{"compound": "wurtzite GaN", "system": "Fe–vacancy defect pair (FeGa–VGa), charge -3, spin 5/2, about C1 symmetry, nucleus: Ga with 4 N at 1.92 to 1.96 Å, 3.2 Å from the atom with the most spin, the higher in isotropic coupling's size of 2 such", "method": "r2SCAN on HSE06 geometries", "remark": "the isotropic part lacks core polarization; in a test radical the isotropic part was over 25% off the all-electron value", "⁶⁹Ga isotropic hyperfine coupling [MHz]": 9.17, "⁶⁹Ga anisotropic hyperfine parameter b (A∥ = a + 2b) [MHz]": 0.80}
{"compound": "diamond cubic Si", "space_group": "Fd-3m", "system": "interstitial Y, charge +1, spin 1, about C3v symmetry, nucleus: Si with 4 Si at 2.34 to 2.36 Å, 4.55 Å from the atom with the most spin, mean of 6 alike", "method": "r2SCAN on HSE06 geometries", "remark": "the ground state is unsure", "site spin magnetisation (Voronoi-cell integration) [electrons]": 0.011}
{"compound": "SiO2(101) (α-cristobalite, single SiOH: 4.9 nm⁻²)", "system": "N atom (in C6H19N3OTa; bonded to 2 C and Ta; N-C 1.45 to 1.46 Å, N-Ta 2.00 Å) of the adsorbed product of the step O-Ta(NMe2)4* + H2O → O-Ta(NMe2)3(OH)* + HNMe2 (earlier: Ta(NMe2)5 binds at O-H and loses NMe2 as HNMe2), surface coverage 0.61 nm⁻²", "method": "PBEsol ΔSCF on r2SCAN+rVV10 geometries", "remark": "its lab check passed, but had no case like this; the product may have lower forms", "N 1s core-electron binding energy (CEBE) from the adsorbate-free substrate's vacuum level on a scale anchored to one measured line [eV]": 403.78}
{"compound": "fcc Rh(111) roughened by a two-layer-high mound of about one monolayer of its own atoms", "system": "100 Å² surface cell", "method": "PBEsol + Boltzmann transport", "remark": "the same calculation in r2SCAN missed its lab check", "1 − p, with p the Fuchs specularity parameter (0 for specular reflection)": 0.939, "Δρ·d per surface, thick-film limit [μΩ cm nm]": 4.90}
{"compound": "interstitially incorporated Zn in amorphous Si3N4", "system": "total charge 0, sample mean over the set of cells", "method": "HSE06 on r2SCAN geometries", "remark": "not checked against measurements; a learned potential made the glass; the guest binds to a flaw of the glass in some cells; a lower path may be missing", "barrier to diffuse 10 Å from its lowest-energy site [eV]": 3.54}
{"compound": "amorphous InGaZnO4 of low density (5.24 g/cm³)", "system": "O atom (neighbours Zn at 1.88 Å (which has 3 O), Zn at 2.00 Å (4 O), Zn at 2.03 Å (4 O), Zn at 2.06 Å (5 O)), defect-free, quenched sample 5", "method": "r2SCAN ΔSCF", "remark": "not checked against measurements; a learned potential made the glass", "O 1s binding energy relative to the average for oxygen in the defect-free film [eV]": 0.21}
{"compound": "step with initial state CF* and final state C* + F* on Ir (211)", "method": "harmonic transition-state theory on RPBE//rev-vdW-DF2", "log10 k_f(200 °C) in s⁻¹": 0.6, "log10 k_f(300 °C) in s⁻¹": 2.8, "log10 k_f(400 °C) in s⁻¹": 4.3, "log10 of the reverse rate coefficient in s⁻¹ per surface site at 300 °C, for unit coverages of the reacting species": 1.7}
{"compound": "polar orthorhombic ZrO2 (S.G. 29, Pca21), 3.12% O site vacancies, uncompensated", "system": "monodomain (111) film under 0% biaxial epitaxial strain, Zr32O62 cell, long axis along 1, polarization (relative to fluorite) along 3", "method": "LDA", "remark": "not checked against measurements", "piezoelectric strain coefficient d33,f of a clamped thin film, normal to the film plane [pm/V]": -1.91}
{"compound": "Si–N bond cleavage in Si(NH2)3-NHCH3 (a cluster model of SiCN) by H3PO4 in aqueous solution", "system": "1 M etchant, 3 more waters treated explicitly, associative channel", "method": "r2SCAN-D4/SMD//B3LYP-D4", "remark": "this method missed its lab check", "Int3 adduct free energy vs. free reactants (25 °C) [kJ mol⁻¹]": -91.0, "ΔG(isolated reactants → Si–N cleavage TS4) at 25 °C [kJ mol⁻¹]": -49.9, "ΔG of the product complex vs. separated reactants (25 °C) [kJ mol⁻¹]": -159.1}
{"compound": "amorphous indium gallium zinc oxide with an atomic ratio of In:Ga:Zn = 2:1:1", "system": "Zn atom (bonded to 4 O; 3.65 Å from the defect) at an O vacancy holding two H (charge 0; as two H on metals; the missing O was bonded to 1 In, 1 Ga and 1 Zn; nearest metals Zn at 1.5 Å, Ga at 2.0 Å, In at 2.2 Å, Ga at 2.8 Å and Zn at 3.7 Å)", "method": "HSE06 on r2SCAN geometries", "remark": "such values missed their lab check; a learned potential made the glass", "zinc-67 quadrupolar coupling C_Q [MHz]": -39.3}
{"compound": "a shorted capacitor of tetragonal (P4mm) BaTiO3 (001) between NiO2-ended LaNiO3(001) electrodes", "system": "17 cation planes thick, ending in BaO, cubic perovskite LaNiO3 strained to fit the film, abrupt single-domain model, planes counted from the interface that the polarization points away from", "method": "r2SCAN+rVV10", "remark": "not checked against measurements", "mean net Bader charge on the cations of cation layer 13 [e]": 1.56, "mean net Bader charge on the cations of cation layer 14 [e]": 2.30, "mean net Bader charge on the cations of cation layer 15 [e]": 1.56, "mean net Bader charge on the cations of cation layer 16 [e]": 2.30, "mean net Bader charge on the cations of cation layer 17 [e]": 1.56}
{"compound": "gaseous GeCl2(SMe2)⁻", "system": "doublet, in loosely held pieces, anion of: dichloro(dimethyl sulfide)germanium", "method": "ωB97X-D3(BJ)", "stockholder (Hirshfeld) charge on Ge [e]": -0.16, "q_Hirshfeld per Cl atom [e]": -0.35, "Hirshfeld spin population on the Ge atom": 0.84, "Hirshfeld spin population per Cl atom": 0.07}